{"compound": "wolframite-type NiMoO4", "space_group": "P2/c", "system": "Cr substituting for Ni, 1 in 4", "method": "PBEsol+U", "remark": "not the ground state; doubtful", "net spin magnetic moment per cell [μB]": 2, "maximum spin magnetic moment on a single atom [μB]": 2.935}
{"compound": "Ga7P3As4", "space_group": "Imm2", "system": "neutral As vacancy defect (Vac_As) (site 1 of 4), 28-atom cell", "method": "GGA-PBEsol", "remark": "doubtful", "net spin magnetic moment per cell [μB]": 0.422, "maximum spin magnetic moment on a single atom [μB]": 0.039}
{"compound": "Ba2CuF6", "space_group": "Cmce", "system": "neutral F vacancy (3-fold site), 36-atom cell", "method": "BLYP", "net spin magnetic moment per cell [μB]": 3, "maximum spin magnetic moment on a single atom [μB]": 0.591}
{"compound": "Cs3PdH5", "space_group": "P4/mbm", "system": "neutral H vacancy (6-fold site), 36-atom cell", "method": "GGA-PBEsol", "net spin magnetic moment per cell [μB]": 0.928, "maximum spin magnetic moment on a single atom [μB]": 0.020}
{"compound": "NbTaAl2O8", "space_group": "C2", "system": "neutral Al vacancy defect (Vac_Al) (site 1 of 2), 24-atom cell", "method": "TPSS", "net spin magnetic moment per cell [μB]": 3, "maximum spin magnetic moment on a single atom [μB]": 0.613}
{"compound": "MoScCa2O6", "space_group": "C2/m", "system": "N-on-O substitution (N_O) (4-fold site), 8.33% N", "method": "HISS", "net spin magnetic moment per cell [μB]": 1, "maximum spin magnetic moment on a single atom [μB]": 0.623}
{"compound": "Mn3WO6", "space_group": "R-3", "system": "neutral Mn-on-W antisite (site 1 of 2), 40-atom cell", "method": "r2SCAN+rVV10", "remark": "not the ground state", "net spin magnetic moment per cell [μB]": 61, "maximum spin magnetic moment on a single atom [μB]": 4.225}
{"compound": "Pb7SSe4Te2", "space_group": "Fmm2", "system": "In-on-Pb substitution (In_Pb) (site 3 of 7), 1 in 14", "method": "r2SCAN+rVV10", "remark": "doubtful", "net spin magnetic moment per cell [μB]": 0.333, "maximum spin magnetic moment on a single atom [μB]": 0.090}
{"compound": "ScNa2KBr6", "space_group": "R3", "system": "neutral Na vacancy defect (Vac_Na) (site 2 of 2), 40-atom cell", "method": "vdW-DF-C09", "net spin magnetic moment per cell [μB]": 1, "maximum spin magnetic moment on a single atom [μB]": 0.124}
{"compound": "double perovskite FeCa2SbO6", "system": "neutral Sb antisite on the Fe site (Sb_Fe), 40-atom cell", "method": "r2SCAN+rVV10", "remark": "not the ground state", "net spin magnetic moment per cell [μB]": 13, "maximum spin magnetic moment on a single atom [μB]": 3.730}
{"compound": "AlFeNaH6", "space_group": "P312", "system": "neutral Fe vacancy defect (Vac_Fe), 72-atom cell", "method": "GGA-PBEsol", "net spin magnetic moment per cell [μB]": 2, "maximum spin magnetic moment on a single atom [μB]": 0.273}
{"compound": "wurtzite indium nitride", "system": "Fe-on-In substitution (Fe_In), 1 in 18", "method": "LMBJ", "net spin magnetic moment per cell [μB]": 5, "maximum spin magnetic moment on a single atom [μB]": 3.924}